## HfZrO4 (hafnium zirconate) (space group Pc), Sc substitutional on Hf complexed with an Y substitutional on Zr, polar orthorhombic phase, Hf and Zr in alternate (001) planes, charge -1, spin 1/2, about C1 symmetry, nucleus: Sc with 7 O at 2.11 to 2.33 Å, part of the defect, 2.12 Å from the atom with the most spin
DD-PBE0 on HSE06 geometries results
remark: transition-metal guests' couplings missed their lab check; this charge is never the stable one
isotropic ⁴⁵Sc hyperfine coupling a: -14.4 MHz
axial ⁴⁵Sc hyperfine coupling b (A∥ = a + 2b): 0.24 MHz